Computed values

Within Vashishta (force field), O2Si (#180) ((10-10) biaxial strain, ε = -1.5%) is found to have a lowest Γ-point phonon frequency excluding acoustic modes (imaginary reported as negative) of -112.7 1/cm.

CoFe7Ni5Pd (#99) ((001) biaxial strain, ε = -0.5%) was studied in GGA-PBEsol, where its cell parameter a equals 2.502 angstrom, its cell length c equals 24.80 angstrom, its crystal density equals 9.091 g/cm3, its mean nearest-neighbour distance equals 2.477 angstrom, its shortest bond length from Co to its first coordination sphere equals 2.460 angstrom and its maximum first-shell Co–neighbour separation r_max equals 2.502 angstrom.